First-principles data

- η-carbide-type Ti4Cu2O, (100) slab: r²SCAN γ_surf 2.2 J/m2
- MgZr4O9 (C2/m), (601) surface: r²SCAN (remark: may be polar) γ_surf 1.4 J/m2
- Hf2Zn3 (Cmcm), (150) slab: r²SCAN γ_surf 1.8 J/m2
- Mn5Co6Ga (P-3m1), (0001) surface: r²SCAN γ_surf 2.4 J/m2